At the transition-state theory on rev-vdW-DF2//r2SCAN+rVV10 level, the reaction HfCp(NMe2)3 → Hf(C5H5)(NMe2)2* + NMe2* (HfCp(NMe2)3 = (cyclopentadienyl)tris(dimethylamido)hafnium) at a full inhibitor layer of acetylacetone (enol) (bound by Hacac → C5H7O2* + ½ H2; 2.7 per nm²) on clean Cu(111) (lateral cell area 1.48 nm², under 10 Pa of gas) (remark: not checked against measurements; a structure isn't fully relaxed; from a constrained structure, not a true saddle; the final products' energy is unknown; the inhibitors move aside, over an unknown barrier; with estimated vibrations) shows a log10 of the net turnover frequency in s⁻¹ at 150 °C, neglecting competing reactions of -26.8, a log10 of the net turnover frequency in s⁻¹ at 250 °C, neglecting competing reactions of -22.8 and a log10 of the net turnover frequency in s⁻¹ at 350 °C, neglecting competing reactions of -20.0.

According to transition-state theory on r2SCAN+rVV10, the reaction O-H* + HfI4 → O-HfI3* + HI on amorphous Al2O3 surface bearing 7.2 OH groups per nm² (lateral cell area 1.11 nm², under 10 Pa of gas) (remark: this method missed its lab check on sticking probabilities; a higher saddle may lie on the way; a lower path may exist; includes a surface proton's move; one patch of a glass that a learned potential made; other bonds change too; the slab has a lower form) has a log10 of the net turnover frequency in s⁻¹ at 150 °C, neglecting competing reactions of 1.7, a log10 of the net turnover frequency in s⁻¹ at 250 °C, neglecting competing reactions of 3.8, a log10 of the net turnover frequency in s⁻¹ at 350 °C, neglecting competing reactions of 3.9 and a log10 of the net turnover frequency in s⁻¹ at 450 °C, neglecting competing reactions of 3.9.

According to transition-state theory on rev-vdW-DF2//r2SCAN+rVV10, the reaction HfCl4 → HfCl3* + Cl* on amorphous Ta2O5 with 4.7 OH per nm² (1.27 nm² cell, gas at 10 Pa) (remark: this method missed its lab check on sticking probabilities; an unconfirmed saddle; one patch of a glass that a learned potential made; the product can fall back, so it assumes a further step that takes 1 s; the slab has a lower form; with estimated vibrations) has a log10 of the net turnover frequency in s⁻¹ at 150 °C, neglecting competing reactions of -1.9, a log10 of the net turnover frequency in s⁻¹ at 250 °C, neglecting competing reactions of -1.7, a log10 of the net turnover frequency in s⁻¹ at 350 °C, neglecting competing reactions of -1.8 and a log10 of the net turnover frequency in s⁻¹ at 450 °C, neglecting competing reactions of -3.3.

According to transition-state theory on optB88-vdW//r2SCAN+rVV10, the reaction Hf(NMe2)4 → C8H23HfN4* + H* (by C-H scission; Hf(NMe2)4 = tetrakis(dimethylamido)hafnium) at a full inhibitor layer of bis(dimethylamino)dimethylsilane (bound by SiMe2(NMe2)2 → SiC6H17N2* + ½ H2; 0.7 per nm²) on bare Co(0001) (1.47 nm² cell, gas at 10 Pa) (remark: not checked against measurements; assumes that the H is carried off; with estimated vibrations) has a log10 of the net turnover frequency in s⁻¹ at 150 °C, neglecting competing reactions of -4.6, a log10 of the net turnover frequency in s⁻¹ at 250 °C, neglecting competing reactions of -2.1 and a log10 of the net turnover frequency in s⁻¹ at 350 °C, neglecting competing reactions of -2.6.

According to transition-state theory on optB88-vdW//r2SCAN+rVV10, the reaction O-H* + Ta(NMe2)5 → O-Ta(NMe2)4* + HNMe2 (Ta(NMe2)5 = pentakis(dimethylamido)tantalum) at a full inhibitor layer of acetic acid (bound by AcOH + OH* → C2H3O2* + H2O; 3.4 per nm²) on amorphous SiO2 with 4.1 OH per nm² (1.45 nm² cell, gas at 10 Pa) (remark: not checked against measurements; one patch of a glass that a learned potential made; the slab has a lower form; with estimated vibrations) has a log10 of the net turnover frequency in s⁻¹ at 150 °C, neglecting competing reactions of -11.7, a log10 of the net turnover frequency in s⁻¹ at 250 °C, neglecting competing reactions of -10.4 and a log10 of the net turnover frequency in s⁻¹ at 350 °C, neglecting competing reactions of -9.5.

According to transition-state theory on r2SCAN+rVV10, the reaction Ru(EtCp)2 → C14H17Ru* + H* (by C-H scission, and then H2O leaves to the gas; Ru(EtCp)2 = bis(ethylcyclopentadienyl)ruthenium) at a full inhibitor layer of acetic acid (bound by AcOH + OH* → C2H3O2* + H2O; 5.6 per nm²), less one molecule per cell, on OH-covered Cu2O(100) (5.6 bridging OH per nm²), a model for native Cu oxide (lateral cell area 1.43 nm², under 10 Pa of gas) (remark: not checked against measurements; with estimated vibrations) has a log10 of the net turnover frequency in s⁻¹ at 150 °C, neglecting competing reactions of -11.9, a log10 of the net turnover frequency in s⁻¹ at 250 °C, neglecting competing reactions of -9.2 and a log10 of the net turnover frequency in s⁻¹ at 350 °C, neglecting competing reactions of -7.7.

According to transition-state theory on r2SCAN+rVV10, the reaction [C5H7O2]* + Mo(NtBu)2(NMe2)2 → NMe2* + [C5H7O2]Mo(NtBu)2(NMe2)* (Mo(NtBu)2(NMe2)2 = bis(tert-butylimido)bis(dimethylamido)molybdenum) at a full inhibitor layer of acetylacetone (enol) (bound by Hacac → C5H7O2* + ½ H2; 3.4 per nm²), less one molecule per cell, on clean TiN(100) (lateral cell area 1.78 nm², under 10 Pa of gas) (remark: not checked against measurements; an unconfirmed saddle; other bonds change too; with estimated vibrations) has a log10 of the net turnover frequency in s⁻¹ at 150 °C, neglecting competing reactions of -31.9, a log10 of the net turnover frequency in s⁻¹ at 250 °C, neglecting competing reactions of -27.2 and a log10 of the net turnover frequency in s⁻¹ at 350 °C, neglecting competing reactions of -24.0.

According to transition-state theory on rev-vdW-DF2//r2SCAN+rVV10, the reaction SiH3(NSi2H6) → Si3NH7* + H* + H* (in which further bonds part too) on bare W(110) (1.13 nm² cell, gas at 10 Pa) (remark: this method missed its lab check on sticking probabilities; assumes that the H is carried off; no saddle was found; other bonds change too; the path is probably at a poor site; with estimated vibrations) has a log10 of the net turnover frequency in s⁻¹ at 150 °C, neglecting competing reactions of -1.8, a log10 of the net turnover frequency in s⁻¹ at 250 °C, neglecting competing reactions of 1.1, a log10 of the net turnover frequency in s⁻¹ at 350 °C, neglecting competing reactions of 3.0 and a log10 of the net turnover frequency in s⁻¹ at 450 °C, neglecting competing reactions of 4.1.

At the transition-state theory on ωB97M-V//r2SCAN+rVV10 level, the reaction [C2H3O2]* + Hf(OtBu)4 → OtBu* + [C2H3O2]Hf(OtBu)3* (Hf(OtBu)4 = tetrakis(tert-butoxo)hafnium) at a full inhibitor layer of acetic acid (bound by AcOH + OH* → C2H3O2* + H2O; 6.7 per nm²) on amorphous HfO2 surface bearing 6.7 OH groups per nm² (lateral cell area 1.19 nm², under 10 Pa of gas) (remark: not checked against measurements; crowded by its periodic images; from a constrained structure, not a true saddle; one patch of a glass that a learned potential made; other bonds change too; the product can fall back, so it assumes a further step that takes 1 s; with estimated vibrations) shows a log10 of the net turnover frequency in s⁻¹ at 150 °C, neglecting competing reactions of -29.0, a log10 of the net turnover frequency in s⁻¹ at 250 °C, neglecting competing reactions of -27.5 and a log10 of the net turnover frequency in s⁻¹ at 350 °C, neglecting competing reactions of -26.5.

According to transition-state theory on HSE06-D3(BJ)//r2SCAN+rVV10, the reaction Mo(CO)6 → MoC6O6(NH2)* (in which the surface's Si-N bond parts, with what it took from the surface in brackets) at a full inhibitor layer of butanoic acid (bound by nPrCOOH + NH2* → C4H7O2* + NH3; 4.3 per nm²), less one molecule per cell, on amorphous Si3N4 with 4.3 NH2 and 4.3 NH per nm² (1.16 nm² cell, gas at 10 Pa) (remark: not checked against measurements; its edge-sharing tetrahedra may be unusually reactive; one patch of a glass that a learned potential made; the slab has a lower form; with estimated vibrations) has a log10 of the net turnover frequency in s⁻¹ at 150 °C, neglecting competing reactions of -15.5, a log10 of the net turnover frequency in s⁻¹ at 250 °C, neglecting competing reactions of -12.6 and a log10 of the net turnover frequency in s⁻¹ at 350 °C, neglecting competing reactions of -11.0.

At the transition-state theory on r2SCAN+rVV10 level, the reaction Mo(CO)6 → Mo(CO)5* + CO* at a full inhibitor layer of ethanethiol (bound by EtSH → C2H5S* + ½ H2; 5.9 per nm²), less one molecule per cell, on bare Mo(110) (1.54 nm² cell, gas at 10 Pa) (remark: not checked against measurements; from a constrained structure, not a true saddle; the inhibitors move aside, over an unknown barrier; the top may be a constrained point on the way into the layer; with estimated vibrations) shows a log10 of the net turnover frequency in s⁻¹ at 150 °C, neglecting competing reactions of -14.7, a log10 of the net turnover frequency in s⁻¹ at 250 °C, neglecting competing reactions of -12.2 and a log10 of the net turnover frequency in s⁻¹ at 350 °C, neglecting competing reactions of -10.5.

At the transition-state theory on HSE06-D3(BJ)//r2SCAN+rVV10 level, the reaction BCl3 → BCl2* + Cl* (with further changes of bonds, opening one of the surface's Si-Ge bonds) on Si0.5Ge0.5(100)-(2×1), with one Cl on each dimer atom (1.22 nm² cell, gas at 10 Pa) (remark: r2SCAN+rVV10 missed its lab check on sticking probabilities; one random arrangement of the alloy; other bonds change too; the product can fall back, so it assumes a further step that takes 1 s) shows a log10 of the net turnover frequency in s⁻¹ at 150 °C, neglecting competing reactions of -24.2, a log10 of the net turnover frequency in s⁻¹ at 250 °C, neglecting competing reactions of -22.1, a log10 of the net turnover frequency in s⁻¹ at 350 °C, neglecting competing reactions of -20.7 and a log10 of the net turnover frequency in s⁻¹ at 450 °C, neglecting competing reactions of -19.6.